Task: estimate the HSE06 ΔSCF on r2SCAN geometries result for a vacancy of Zn in InGaZnO4 (space group P2/m) (Ga and Zn ordered in rows, charge -2, atom: Ga with 5 O at 1.87 to 2.02 Å, 3.1 Å from the defect) (remark: such values missed their lab check, which had only other elements).
Answer: change in gallium 2p binding energy from its perfect-crystal value -0.96 eV